Calculated properties

(11-2) SrCaScRuO6 surface [P2_1] by r²SCAN → surface energy per unit area 1.42 J/m²
(010) Sb surface [Imma] by r²SCAN+D4 → surface energy per unit area 0.38 J/m²